Calculated properties

* amorphous gallium-zinc oxide (2:1 Ga:Zn), Ga atom (bonded to 4 O; 3.23 Å from the defect) at an O vacancy holding one H (charge +1; as H on metal; the missing O was bonded to 3 Ga; nearest metals Ga at 1.6 Å, Ga at 2.7 Å, Ga at 3.2 Å, Ga at 3.4 Å and Zn at 3.4 Å): r²SCAN (remark: such values missed their lab check; a learned potential made the glass) ⁷¹Ga quadrupolar coupling constant C_Q -30.5 MHz, quadrupolar asymmetry parameter ηQ 0.35
* amorphous gallium-zinc oxide (1:1 Ga:Zn), Ga atom (bonded to 3 O; to 4 O without the defect; 1.34 Å from the defect) at an O vacancy with one H 3.9 Å away (charge -1; as H on metal; the missing O was bonded to 3 Ga; the metals nearest to the vacant site are Ga at 1.3 Å, Ga at 1.5 Å, Zn at 1.8 Å, Zn at 3.2 Å and Zn at 3.3 Å): HSE06 on r2SCAN geometries (remark: such values missed their lab check; a learned potential made the glass; metals trap two of the electrons) ⁷¹Ga quadrupolar coupling constant C_Q 18.9 MHz